Simulation summary

Task: estimate the PBE result for ThOs2 (Fd-3m).
Answer: magnetic moment 0.00 μ_B/atom

Q: What does r2SCAN give for SiO2: α-quartz with 1 N and 3 O added, in charge state −1, structure bf0919?
A: The total energy change from the initial state is -2.03 eV.

Task: estimate the the study of adsorption in BEEF-vdW (on RPBE's structures) result for an YRu2(111) slab (Fd-3m).
Answer: standard deviation of the nitrogen adsorption energy over the BEEF-vdW ensemble 0.29 eV

Task: estimate the r2SCAN result for a K3W2Mo4As6(001) slab (I4/mmm) (a different cut).
Answer: surface formation energy 0.81 J m⁻²